First-principles data

crystal  case  theory  remark  result
Si(100)-(2×1):H,OH with one of each on every dimer and all OH along the same edge of the row  C atom (in C8H25N4Zr; bonded to 3 H and N; one of 8 alike) of reacted Zr(NMe2)4 (turned into C8H25N4Zr (with H from the slab, on O)), adsorption density 0.85 nm⁻²  PBEsol ΔSCF on r²SCAN+rVV10 geometries  not checked against measurements; the surface is metastable, as it has a lower form; other products may be lower  core-level C 1s binding-energy shift (relative to C bonded to 3 H and N in gaseous Zr(NMe2)4, a mean over 8 such atoms) -0.79 eV
amorphous Al2O3 with 7.2 OH per nm²  C atom (in C12H31MoN4; bonded to 3 H and C; one of 6 alike) of reacted Mo(NtBu)2(NMe2)2 (turned into C12H31MoN4 (with H from the slab, on O)), coverage 0.45 per nm²  PBEsol ΔSCF on r²SCAN+rVV10 geometries  not checked against measurements; one small patch, and a learned potential made the glass; the surface is metastable, as it has a lower form; other products may be lower  core-level C 1s binding-energy shift (relative to C bonded to 3 H and C in gaseous Mo(NtBu)2(NMe2)2) 0.46 eV
a-HfO2 functionalized with OH at 6.7 groups/nm²  C atom (in C5H9O2; bonded to 3 H and C; one of 3 alike) of reacted tBuCOOH (split into C5H9O2 (on Hf) and H (on O)), adsorption density 0.84 nm⁻²  HSE06 ΔSCF on r²SCAN+rVV10 geometries  not checked against measurements; one small patch, and a learned potential made the glass; other products may be lower  core-level C 1s binding-energy shift (relative to C bonded to 3 H and C in gaseous tBuCOOH, a mean over 3 such atoms) -0.66 eV
pristine am-InGaZnO4 surface  C atom (in C2H6N; bonded to 3 H and N; one of 2 alike) of reacted ZrCp(NMe2)3 (split into C9H17N2Zr (on O and Zn) and C2H6N (on Ga)), adsorption density 0.86 nm⁻²  HSE06 ΔSCF on r²SCAN+rVV10 geometries  not checked against measurements; one small patch, and a learned potential made the glass; other products may be lower  core-level C 1s binding-energy shift (relative to C bonded to 3 H and N in gaseous ZrCp(NMe2)3) 0.37 eV